Calculated properties

DFT-r2SCAN gives B substituting for O in corundum (Al2O3) a Bader charge of the B atom in charge state -2 of -2.87 e and a Bader charge of the B atom in charge state -3 of -3.44 e.
transition-state theory on r²SCAN+rVV10 predicts that methoxo(methyl)bis(methylcyclopentadienyl)hafnium adsorbed on bare W(110) (1.13 nm² cell, gas at 10 Pa) (remark: crowded by its periodic images; the adsorbed molecule has a nearly broken bond) has a log10 of the equilibrium fractional coverage by the intact molecule at 250 °C, ignoring reactions of 0.0.
ωB97X-D3(BJ) predicts that gaseous SiHFBr⁻ (singlet, anion of: bromofluorosilyl radical) has a harmonic frequency ω_1 (of 6 modes, lowest first) of 176 cm⁻¹, a harmonic frequency ω_2 (of 6 modes, lowest first) of 312 cm⁻¹, a harmonic frequency ω_3 (of 6 modes, lowest first) of 711 cm⁻¹, a harmonic frequency ω_4 (of 6 modes, lowest first) of 719 cm⁻¹, a harmonic frequency ω_5 (of 6 modes, lowest first) of 831 cm⁻¹ and a harmonic frequency ω_6 (of 6 modes, lowest first) of 1910 cm⁻¹.
r²SCAN + Kubo-Greenwood on PBEsol geometries gives randomly distributed Mo vacancies in AlMo3 (space group Pm-3n) (6.2 per 100 lattice sites, or 8% of the Mo sites, atoms at rest, averaged over directions) (remark: not checked against measurements) a residual resistivity ρ0 of 156 micro-ohm cm and a residual resistivity per unit defect concentration of 25 μΩ cm per % of sites.
rev-vdW-DF2 gives the reaction SiH3Cl* → SiH3* + Cl* on Si-terminated C54-TiSi2(111) precovered with 8.8 Si per nm² (1.36 nm² cell) (remark: this method missed its lab check on clean surfaces' barriers; the clean surface's value is doubtful) a transition-state destabilization relative to the clean surface, both energies referenced to the gas (positive = less stable) of 0.34 eV.
transition-state theory on r²SCAN+rVV10 predicts that WF6 adsorbed on amorphous HfO2 with 6.7 OH per nm² (1.19 nm² cell) (remark: not checked against measurements; includes a rearrangement of the surface; one patch of a glass that a learned potential made) has an Arrhenius parameter Ea of molecular desorption at 250 °C of 2.33 eV, a log10 of the prefactor of molecular desorption in s⁻¹ at 250 °C of 17.4, a log10 of the rate coefficient for molecular desorption in s⁻¹ at 150 °C of -10.3, a log10 of the rate coefficient for molecular desorption in s⁻¹ at 250 °C of -5.0, a log10 of the rate coefficient for molecular desorption in s⁻¹ at 350 °C of -1.4 and a log10 of the rate coefficient for molecular desorption in s⁻¹ at 450 °C of 1.1.
PBEsol on r²SCAN geometries predicts that a single interstitial Cu atom in a-HfSiO4 (mean over cells' lowest sites) (remark: not checked against measurements; a learned potential made the glass; a charge between them is left out, as it didn't stay on the guest) has a (+/-) transition level above the valence band of 3.22 eV.
r²SCAN+rVV10//rev-vdW-DF2 gives MoO(OH)Cl2* → MoO2Cl2* + H* on Mo(321) (remark: this method puts whole depositions too far uphill) a reaction energy for separately adsorbed reactants and products of -0.88 eV.
r²SCAN + SOC predicts that Y3Tl5 (space group Cmcm) (r2SCAN structure, axes b < a < c) has a ρ₀λ product along a (constant mean free path approximation) of 24.8 ×10⁻¹⁶ Ω m², a product of bulk resistivity and electron mean free path for current along b, with constant mean free path of 28.5 ×10⁻¹⁶ Ω m², a resistivity–mean free path product for transport along c, constant-λ approximation of 30.5 ×10⁻¹⁶ Ω m² and a ρλ product (constant mean free path, from the direction-averaged conductivity) of 27.7 ×10⁻¹⁶ Ω m².
r²SCAN (VASP) predicts that Bi on Sb's site at the intrinsic stacking fault on (111) in InSb (space group F-43m) (charge 0, relative to its site in the bulk) (remark: not checked against measurements) has a relative energy of the site in a hexagonally stacked layer 0.5 Å from the fault centre towards the anion-terminated face of -0.003 eV, a site energy ΔE in a hexagonal (h) stacking environment, 3.3 Å from the centre of the planar defect towards the cation-terminated face of -0.006 eV, a segregation energy E_seg (negative if favorable) in locally cubic stacking, 4.3 Å from the fault center on the anion-face side of -0.001 eV and a site energy ΔE in a cubic stacking environment, 7.1 Å from the centre of the planar defect towards the cation-terminated face of -0.003 eV.
rev-vdW-DF2 predicts that cyclo[CH2CH2CH2CHCHCH] adsorbed on Si-terminated Mo5Si3(110) has a net atoms-in-molecules (AIM) charge of the adsorbate of -1.48 e, a work function change upon adsorption at one adsorbate per 1.01 nm² of -0.46 eV and a harmonic ν_max of the adsorbate of 2962 cm⁻¹.
DFT (LDA) predicts that polar orthorhombic (Pca21) HfO2 with Sn on 25% of the cation sites (stress-free, one quasi-random Hf24Sn8O64 cell) (remark: not checked against measurements) has a lattice parameter a of 5.202 angstrom, a lattice constant b of 4.975 angstrom and a unit-cell parameter c of 5.014 angstrom.
DFT-r2SCAN gives Al0.75Sc0.25N:As (wurtzite, 8.33% of anion sites substituted) (stress-free, one quasi-random Al36Sc12N44As4 cell, single domain) (remark: the same calculation in r2SCAN+rVV10 missed its lab check) a piezoelectric modulus d33 of 12.3 pm/V, a piezoelectric modulus d31 of -4.2 pm/V, a piezoelectric modulus d15 of -2.1 pm/V and a clamped-film piezoelectric coefficient d33,f along c of 8.69 pm/V.
HSE06 + one-dimensional multiphonon theory predicts that Si substituting for N in wurtzite GaN (net spin 1 μB at charge +2 and 2 μB at charge +1, in a metastable form at charge +1) (remark: it has rearranged away from the named sites; one charge is never the lowest (negative U); the same atoms are lower as another defect; from an extrapolated curve; such values missed their lab check badly, and real capture can be far faster) has a direct multiphonon electron capture cross-section at room temperature, charge state +2 of 7e-14 cm², a direct multiphonon electron capture cross-section at 150 K, charge state +2 of 1.5e-13 cm², a direct multiphonon electron capture cross-section at 450 K, charge state +2 of 4.2e-14 cm², a direct multiphonon rate coefficient for electron capture at room temperature into the defect with initial charge q = +2 of 1.8e-06 cm³/s and a local Arrhenius activation energy of the electron-capture cross-section σn at about 300 K, trap charge +2 before capture of -0.03 eV.
r²SCAN+rVV10 predicts that a shorted capacitor of tetragonal (P4mm) PbTiO3 (001) between Ni-ended NiAl(001) electrodes (17 cation planes thick, ending in PbO, CsCl-type NiAl strained to fit the film, abrupt single-domain model, planes counted from the interface that the polarization points away from) (remark: not checked against measurements) has an out-of-plane polar displacement of cations relative to anions in cation layer 13 of 0.41 angstrom, an out-of-plane polar displacement of cations relative to anions in cation layer 14 of 0.31 angstrom, an out-of-plane polar displacement of cations relative to anions in cation layer 15 of 0.42 angstrom, an out-of-plane polar displacement of cations relative to anions in cation layer 16 of 0.32 angstrom and an out-of-plane polar displacement of cations relative to anions in cation layer 17 of 0.38 angstrom.
HSE06-D3(BJ)//r²SCAN+rVV10 gives the etch step Cl2(g) → Cl (on a further Si) + Cl (on the site's own Si and its neighbour H), with the surface's Si-H (the named bond) parted (the first reaction of Cl2 near the Si-H end group's bond of (*Si)(*SiH)2SiH) on H-terminated Si(110) (one H per surface Si atom) (1.25 nm² cell) (remark: not checked against measurements) an adsorption energy of the pre-reaction complex (negative if exothermic) of -0.19 eV and a reaction energy from separated reactants to product of -0.43 eV.
RPBE on rescaled r²SCAN geometries gives a free-standing [110] NW (diameter 0.62 nm) of Al2Cu (space group I4/mcm) (18 atoms per repeat, as Al12Cu6) (remark: run without spin, though it may be magnetic) a N(EF) of 0.646 states/(eV atom).
PBEsol (partly with r²SCAN force constants) + T-matrix and Boltzmann transport gives interstitial Ta in cubic BAs (space group F-43m) (charge +1, no free-carrier scattering) (remark: the same calculation in r2SCAN missed its lab check on dopants that give free carriers; from a small supercell, whose images affect the defect strongly) a κL at room temperature with 1 × 10¹⁷ defects/cm³ of 1200 W/m·K, a κL at room temperature with 1 × 10¹⁸ defects/cm³ of 860 W/m·K, a lattice thermal conductivity at room temperature for a defect concentration of 1 × 10¹⁹ cm⁻³ of 275 W/m·K and a κL at room temperature with 1 × 10²⁰ defects/cm³ of 67.8 W/m·K.
PBEsol ΔSCF on r²SCAN+rVV10 geometries predicts that a C atom (bonded to 2 O and C) of intact adsorbed acetic acid on clean GaAs(110) (coverage 0.74 per nm²) (remark: its lab check passed, but had no case like this; less sure, as electrons probably drifted into a level that the hole pulls down) has a C 1s core-electron binding energy (CEBE) from the adsorbate-free substrate's vacuum level on a scale anchored to one measured line of 293.36 eV.
RPBE + a Boltzmann size-effect model predicts that beta′-AgZn (averaged over orientations, single crystal with fully diffuse surfaces) (remark: not checked against measurements; its bulk resistivity comes from a calculation that missed its lab check) has a 295 K resistivity of a square nanowire, 5 nm × 5 nm cross-section of 23.7 micro-ohm cm, a 295 K resistivity of a square nanowire, 10 nm × 10 nm cross-section of 15.3 micro-ohm cm, a 295 K resistivity of a square nanowire, 20 nm × 20 nm cross-section of 11.1 micro-ohm cm and a 295 K resistivity of a square nanowire, 50 nm × 50 nm cross-section of 8.63 micro-ohm cm.
RPA@r²SCAN on r²SCAN+rVV10 geometries predicts that polar orthorhombic (Pca21) ZrO2 ((001) film at -2% biaxial strain, uniform polarization reversal with the polar and spacer layers swapping roles) (remark: not checked against measurements) has an activation barrier for ferroelectric switching of 47.1 meV per formula unit.
DFT-r2SCAN predicts that a Si dangling bond (backed by three O) with added H near the interface of SiO2 on Si(111) (4.8 Å into the amorphous SiO2 from interface 2) (remark: one site in one model; a lower structure may be missing; the same calculation in HSE06 missed its lab check) has a binding energy of H relative to a free H atom (positive if bound), charge state 0 before and after binding of 4.29 eV, a binding energy referenced to a single H atom in vacuum (p-type limit with EF at the Si VBM, positive for exothermic binding) of 4.29 eV, a binding energy relative to an isolated H atom with the Fermi level at Si midgap (positive = bound) of 4.29 eV and a hydrogen binding energy referenced to the free atom for a Fermi level at the silicon conduction band edge (positive when bound) of 4.29 eV.
ωB97X-D3(BJ) gives gaseous ZrBr2 (name: zirconium dibromide) an E_ZPE of 0.037 eV.
rev-vdW-DF2 on r²SCAN+rVV10 geometries predicts that one H2O molecule in low-density amorphous SiO2 (at one cell's lowest site, centred 2.82 Å from the nearest atom of the undisturbed glass, closest contact H to O 2.32 Å) (remark: not checked against measurements; the glass is a bond-switching model) has a ΔE_sol (free gas → dissolved state, negative if exothermic) of -0.40 eV.
HSE06 ΔSCF predicts that a Ge atom (bonded to 1 H at 1.52 Å, 2 Si at 2.35 to 2.41 Å and 1 Ge at 2.42 Å; 1.4 Å into the Si0.75Ge0.25 from the interface) in a stack of SiO2/Si0.75Ge0.25(001) stack (unstrained substrate) (remark: atoms' shifts narrowly missed their lab check; one small model of the interface; the alloy is an ordered stand-in) has a Ge 2p CLS vs. mean BE inside Si0.75Ge0.25 of -0.17 eV.
DFT-PBEsol predicts that wurtzite Zn0.67Mg0.33O with Be on 16.7% of the cation sites (stress-free, one quasi-random Zn24Mg16Be8O48 cell) (remark: not checked against measurements) has a piezoelectrically stiffened longitudinal sound velocity along the c axis of 7.12 km/s.
one-shot HSE06 on r²SCAN+rVV10 orbitals and geometries predicts that a free-standing Hf0.5Zr0.5O2 slab (parent phase: monoclinic P21/c, orientation: (110), cation layers: 8) (Hf and Zr in alternate planes, with 3 H2O taken up on each face per 38 Å² cell) (remark: not checked against measurements; sensitive to the arrangement of H; the k-mesh can miss a band edge) has an electron affinity (E_vac − bulk EC), higher-E_vac face of 1.45 eV and an EA (bulk band edge, lower-vacuum-level surface) of 1.34 eV.
ωB97M-V/SMD//B3LYP-D4 with no outer waters predicts that the aqueous species Pd(OH)3(H2O)⁻ (square planar, singlet) has a Pd partial atomic charge (IAO) of 0.93 e, a mean q_IAO per OH ligand of -0.69 e, an OH2 ligand group charge from intrinsic atomic orbital analysis of 0.14 e and a most positive H atomic charge (IAO) of 0.437 e.
ωB97X-D3(BJ) gives gaseous PbCl3 (name: lead trichloride) a harmonic frequency ω_1 (of 6 modes, lowest first) of 76 cm⁻¹, a harmonic frequency ω_2 (of 6 modes, lowest first) of 78 cm⁻¹, a harmonic frequency ω_3 (of 6 modes, lowest first) of 87 cm⁻¹, a harmonic frequency ω_4 (of 6 modes, lowest first) of 319 cm⁻¹, a harmonic frequency ω_5 (of 6 modes, lowest first) of 329 cm⁻¹ and a harmonic frequency ω_6 (of 6 modes, lowest first) of 330 cm⁻¹.
transition-state theory on r²SCAN+rVV10 gives the reaction Ge2H6(g) → GeH3* + GeH3* (dissociative adsorption; the two halves go to facing atoms of two dimer rows) at whichever two nearby dimer atoms give the lowest path (bare Ge and bare Ge) on Si (001) (clean, 2x1, top 3 layers Ge) (2.36 nm² cell) (remark: this method missed its lab check on barriers) a log10(rate/s⁻¹) per free site from the gas at 1 Torr, 400 °C of 0.6, a log10(rate/s⁻¹) per free site from the gas at 1 Torr, 600 °C of 0.9, a log10(rate/s⁻¹) per free site from the gas at 1 Torr, 800 °C of 1.1, a log10(rate/s⁻¹) per free site from the gas at 1 Torr, 1000 °C of 1.2, a log10[k(400 °C)/s⁻¹], starting from the adsorbed state of 7.1 and a log10[k(600 °C)/s⁻¹], starting from the adsorbed state of 8.2.
DFT-PBEsol predicts that aluminum-doped Hf0.5Zr0.5O2 in the polar Pca2_1 phase, Al on 6.25% of cation sites with compensating V_O on 1.56% of O sites (stress-free, one quasi-random Hf15Zr15Al2O63 cell, single domain, axis 1 the long one and 3 along the polarization as counted from fluorite) (remark: not checked against measurements) has a piezoelectric modulus d33 of -2.2 pm/V, a piezoelectric modulus d31 of -4.9 pm/V, a piezoelectric modulus d32 of -2.5 pm/V, a piezoelectric modulus d15 of -7.0 pm/V, a piezoelectric modulus d24 of 16.3 pm/V and a clamped-film piezoelectric coefficient d33,f along c of -4.26 pm/V.
ωB97X-D3(BJ) gives gaseous MnF3 (name: manganese trifluoride) a Hirshfeld charge of the manganese atom of 0.76 e, a minimum Hirshfeld atomic charge q(F) of -0.27 e, a highest net charge on an individual fluorine atom from Hirshfeld population analysis of -0.23 e, a Hirshfeld spin density on Mn of 3.69, a lowest integrated spin density on a single F atom (Hirshfeld partitioning) of 0.10 and a maximum Hirshfeld Nα − Nβ on one F atom of 0.11.